Calculated properties

Compound & Case & Theory & Remark & n-type Schottky barrier for P away from the electrode relative to P toward it [eV] \\
\hline
Pt(111)/Pca2_1-Hf$_{0.5}$Zr$_{0.5}$O$_{2}$(111)/Pt(111) junction in short circuit & 6 cation planes thick, ordered alloy, fcc Pt strained to fit the film, abrupt single-domain model, polarization counted from cubic fluorite, with Al in place of all the outermost cations and 1/2 O removed for each outermost cation at its top interface, at the bottom electrode & PBEsol on r2SCAN+rVV10 geometries & the same calculation in r2SCAN+rVV10 missed its lab check; an electrode reconstructed; includes any change in the interface's bonding & 0.10 \\
a shorted capacitor of polar (Pca21) Hf0.5Zr0.5O2 (001) between Cu(001) electrodes & 8 cation planes thick, ordered alloy, fcc Cu strained to fit the film, abrupt single-domain model, polarization counted from cubic fluorite & PBEsol with a finer k-mesh on r2SCAN+rVV10 geometries & the same calculation in r2SCAN+rVV10 missed its lab check; includes any change in the interface's bonding & -0.35 \\
MFM capacitor at V = 0 (film: Pca21 ZrO$_{2}$ (001), both electrodes: ZrB$_{2}$ (0001) with Zr termination) & single-domain film of 8 cation layers, sharp interfaces, ZrB$_{2}$ (AlB$_{2}$ structure) strained to the film lattice, P relative to cubic fluorite & TASK on r2SCAN+rVV10 geometries & the same calculation in r2SCAN+rVV10 missed its lab check; includes any change in the interface's bonding & 0.38 \\
a shorted capacitor of tetragonal (P4mm) PbTiO3 (001) between Cr(001) electrodes & 16 cation planes thick, ending in TiO2 below and PbO above, bcc Cr strained to fit the film, abrupt single-domain model, at the top electrode & PBEsol with a finer k-mesh on r2SCAN+rVV10 geometries & the same calculation in r2SCAN+rVV10 missed its lab check; carriers spilled into the film in r2SCAN+rVV10, so barriers and fields reflect a pinned band edge, not the interface; sensitive to the k-mesh; includes any change in the interface's bonding & 0.01 \\
Pca2_1 Hf$_{0.5}$Zr$_{0.5}$O$_{2}$(001) ferroelectric capacitor with RuAl(110) top and bottom electrodes in short circuit & 8 cation planes thick, ordered alloy, CsCl-type RuAl strained to fit the film, abrupt single-domain model, polarization counted from cubic fluorite, with 1/2 O removed and 1/2 N added for each outermost cation at its top interface, at the bottom electrode & LDA on r2SCAN+rVV10 geometries & the same calculation in r2SCAN+rVV10 missed its lab check; includes any change in the interface's bonding & -0.03 \\
MFM capacitor at V = 0 (film: Pca21 Hf$_{0.5}$Zr$_{0.5}$O$_{2}$ (001), both electrodes: TaN (111) with Ta termination) & 8 cation planes thick, ordered alloy, rock-salt TaN strained to fit the film, abrupt single-domain model, polarization counted from cubic fluorite, with 1/2 O removed and 1/2 N added for each outermost cation at its top interface, at the bottom electrode & r2SCAN+rVV10 & this method missed its lab check; an electrode reconstructed; a band edge is near the Fermi level in r2SCAN+rVV10, so carriers may spill into the film; electrons in the film probably pin an interface's barrier; includes any change in the interface's bonding & -0.91 \\
a shorted capacitor of wurtzite Al0.67Sc0.33N (0001) between Pt(111) electrodes & 8 cation planes thick, ordered alloy with zigzag chains of the rarer cation, fcc Pt strained to fit the film, abrupt single-domain model, with 1 N removed and 1 O added for each outermost cation at its top interface, at the bottom electrode & RPBE on r2SCAN+rVV10 geometries & the same calculation in r2SCAN+rVV10 missed its lab check; a band edge is near the Fermi level in r2SCAN+rVV10, so carriers may spill into the film; includes any change in the interface's bonding & -0.60 \\
shorted FeCAP made of (001)-oriented Pca21 ZrO$_{2}$ and W(110) electrodes & 8 cation planes thick, bcc W strained to fit the film, abrupt single-domain model, polarization counted from cubic fluorite, with 1 O added for each outermost cation at its top interface, at the bottom electrode & TASK on r2SCAN+rVV10 geometries & the same calculation in r2SCAN+rVV10 missed its lab check; includes any change in the interface's bonding & -0.48 \\
a shorted capacitor of wurtzite Al0.86Sc0.14N (0001) between N-ended MoN(0001) electrodes & 8 cation planes thick, ordered alloy with zigzag chains of the rarer cation, NiAs-type MoN strained to fit the film, abrupt single-domain model & PBEsol with a finer k-mesh on r2SCAN+rVV10 geometries & the same calculation in r2SCAN+rVV10 missed its lab check; an electrode reconstructed; sensitive to spin; includes any change in the interface's bonding & -0.69 \\
MFM capacitor at V = 0 (film: Pca21 Hf$_{0.5}$Zr$_{0.5}$O$_{2}$ (001), both electrodes: TiN (111) with N termination) & 8 cation planes thick, ordered alloy, rock-salt TiN strained to fit the film, abrupt single-domain model, polarization counted from cubic fluorite, with 1 O removed for each outermost cation at its top interface, at the bottom electrode & PBEsol on r2SCAN+rVV10 geometries & the same calculation in r2SCAN+rVV10 missed its lab check; an electrode reconstructed; includes any change in the interface's bonding & -2.70 \\
shorted FeCAP made of (001)-oriented Pca21 HfO$_{2}$ and Mo(110) electrodes & 8 cation planes thick, bcc Mo strained to fit the film, abrupt single-domain model, polarization counted from cubic fluorite, with 1/2 O removed and 1/2 N added for each outermost cation at its top interface, at the bottom electrode & TASK on r2SCAN+rVV10 geometries & the same calculation in r2SCAN+rVV10 missed its lab check; includes any change in the interface's bonding & -0.59 \\
Ag(111)/Pca2_1-HfO$_{2}$(111)/Ag(111) junction in short circuit & monodomain ferroelectric 6 cation layers thick, fcc Ag strained to be commensurate with it, sharp interfaces, zero of polarization at cubic fluorite & LDA on r2SCAN+rVV10 geometries & the same calculation in r2SCAN+rVV10 missed its lab check; the electrode is strained by up to 7.0%; an electrode reconstructed; includes any change in the interface's bonding & 0.59 \\